Calculated properties

compound & space group & case & method & remark & result \\
\hline
aluminum nitride & - & complex formed by B on the Al site and Ca on the Al site ($\mathrm{B_{Al}}$–$\mathrm{Ca_{Al}}$), most stable configuration of each charge state & HSE06 & not checked against measurements & defect relaxation volume for q = 0 8.4 Å^3; slope of the defect formation energy versus biaxial strain in the (001) plane (tensile positive) for charge state 0 -233 meV/%; minimum ∂E$_{form}$/∂ε over orientations, uniaxial tension along [100] with lateral relaxation, charge state 0 -126 meV/%; maximum ∂E$_{form}$/∂ε over orientations, uniaxial tension along [100] with lateral relaxation, charge state 0 3 meV/% \\
α-aluminium oxide & R$\bar{3}$c & complex formed by Cl on the O site and an Al vacancy defect ($\mathrm{Cl_{O}}$–$\mathrm{Vac_{Al}}$), most stable configuration of each charge state & DD-r²SCAN & the spin is unsure; not checked against measurements & defect relaxation volume for q = 0 8.5 Å^3; slope of the defect formation energy versus biaxial strain in the (001) plane (tensile positive) for charge state 0 -256 meV/%; minimum ∂E$_{form}$/∂ε over orientations, uniaxial tension along [100] with lateral relaxation, charge state 0 -181 meV/%; maximum ∂E$_{form}$/∂ε over orientations, uniaxial tension along [100] with lateral relaxation, charge state 0 22 meV/% \\
rutile germanium oxide & P4$_{2}$/mnm & interstitial Sn ($\mathrm{Sn_{i}}$), in the most stable geometry along its diffusion pathway & PBEsol & not checked against measurements & relaxation volume (charge state +4, electron reservoir at the VBM) 31.5 Å^3; defect relaxation volume in charge state +4 at E$_{F}$ = E$_{CBM}$ 64.4 Å^3 \\
germanium & - & Au at a substitutional site ($\mathrm{Au_{Ge}}$), most stable configuration of each charge state & DD-r²SCAN & the spin is unsure & relaxation volume (charge state -1, electron reservoir at the VBM) 4.1 Å^3; defect relaxation volume in charge state -1 at E$_{F}$ = E$_{CBM}$ -3.7 Å^3; minimum dE_f/dε over defect orientations for biaxial tensile strain in the (001) plane, q = -1, E$_{F}$ at the VBM -161 meV/%; largest (most positive) strain derivative of the formation energy among defect orientations, (001) biaxial tension, charge state -1, Fermi level at the valence band maximum 44 meV/%; strain derivative of the defect formation energy for uniaxial stress along [110] (tensile strain positive), charge state -1, E$_{F}$ at the VBM, minimum over defect orientations -79 meV/%; strain coefficient of the formation energy (tension positive) for uniaxial loading along [110] with free lateral relaxation, most positive over orientations, charge -1, Fermi level at E$_{V}$ 21 meV/% \\
bixbyite indium sesquioxide & - & complex formed by Mg on the In site and Mo on the In site ($\mathrm{Mg_{In}}$–$\mathrm{Mo_{In}}$), most stable configuration of each charge state & HSE06 & not checked against measurements & relaxation volume (charge state +2, electron reservoir at the VBM) -5.7 Å^3; defect relaxation volume in charge state +2 at E$_{F}$ = E$_{CBM}$ 6.2 Å^3; minimum dE_f/dε over defect orientations for biaxial tensile strain in the (001) plane, q = +2, E$_{F}$ at the VBM 51 meV/%; largest (most positive) strain derivative of the formation energy among defect orientations, (001) biaxial tension, charge state +2, Fermi level at the valence band maximum 73 meV/%; strain derivative of the defect formation energy for uniaxial stress along [110] (tensile strain positive), charge state +2, E$_{F}$ at the VBM, minimum over defect orientations 14 meV/%; strain coefficient of the formation energy (tension positive) for uniaxial loading along [110] with free lateral relaxation, most positive over orientations, charge +2, Fermi level at E$_{V}$ 27 meV/% \\
gallium(III) phosphide & - & complex formed by Mg on the Ga site and N on the P site ($\mathrm{Mg_{Ga}}$–$\mathrm{N_{P}}$), most stable configuration of each charge state & r2SCAN & not checked against measurements & relaxation volume (charge state -1, electron reservoir at the VBM) -15.9 Å^3; defect relaxation volume in charge state -1 at E$_{F}$ = E$_{CBM}$ -12.9 Å^3; strain derivative of the defect formation energy, dE_f/dε, for biaxial tension in the (001) plane, q = -1, E$_{F}$ at the VBM 100 meV/%; strain derivative of the defect formation energy for uniaxial stress along [110] (tensile strain positive), charge state -1, E$_{F}$ at the VBM, minimum over defect orientations 40 meV/%; strain coefficient of the formation energy (tension positive) for uniaxial loading along [110] with free lateral relaxation, most positive over orientations, charge -1, Fermi level at E$_{V}$ 58 meV/% \\
HZO & Pc & complex formed by N on the O site and W on the Hf site ($\mathrm{N_{O}}$–$\mathrm{W_{Hf}}$), ordered alloy, lowest-energy configuration for each charge state & DD-r²SCAN & not checked against measurements & defect relaxation volume for q = 0 1.7 Å^3 \\
monoclinic hafnium dioxide & - & complex formed by Sc on the Hf site and Ta on the Hf site ($\mathrm{Sc_{Hf}}$–$\mathrm{Ta_{Hf}}$), most stable configuration of each charge state & DD-r²SCAN & not checked against measurements & relaxation volume (charge state -1, electron reservoir at the VBM) 0.1 Å^3; defect relaxation volume in charge state -1 at E$_{F}$ = E$_{CBM}$ -1.1 Å^3 \\